Simulation summary

- BaPt2Cu2 (I4/mmm): r2SCAN+SOC DOS near E<sub>F</sub> (about ±0.2 eV) 0.395 states/eV per atom
- CdNiCo<sub>2</sub>N (#123): r2SCAN DOS near E<sub>F</sub> (about ±0.2 eV) 0.426 states/eV per atom, DOS spin polarization near E<sub>F</sub> -67.46 %, max. atomic spin moment m<sub>s</sub> 1.441 μB